DFT results

Task: estimate the r2SCAN ΔSCF on r2SCAN+rVV10 geometries result for a C atom (in C2H5Cl3Ta; bonded to 2 H, C and Ta) of the adsorbed product of the step O-TaCl4* + BEt3 → O-TaEtCl3* + BEt2Cl (earlier: TaCl5 binds at O-H and loses Cl as HCl) on OH-terminated α-cristobalite SiO₂(101) bearing 4.9 single Si–OH groups per square nanometer (surface coverage 0.61 nm⁻²) (remark: its lab check passed, but had no case like this; the product may have lower forms).
Answer: E_B(C 1s) (adsorbate-free surface E_vac = 0, calibrated to one experimental line) 289.72 eV

Task: estimate the r2SCAN result for interstitial Ta in diamond cubic Si [Fd-3m] (net spin 1 μB at charge 0 and 0 μB at charge -1) (remark: such values missed their lab check).
Answer: emission linewidth at 0 K for hole capture by the -1 charge state 0.10 eV